First-principles data

## low-density amorphous InGaZnO4 (5.53 g/cm³), O atom (bonded to 2 Ga and 1 Zn; 2.83 Å from the defect) at an O vacancy holding one H (charge -1; as H on metal; the missing O was bonded to 1 Ga and 2 Zn; nearest metals Zn at 1.8 Å, Zn at 2.5 Å, Ga at 2.7 Å, Zn at 3.4 Å and Ga at 3.8 Å)
LAK on r²SCAN geometries results
remark: such values missed their lab check; a learned potential made the glass; metals trap two of the electrons, and in HSE06 such forms are almost never as stable as charge +1
¹⁷O C_Q: 4.23 MHz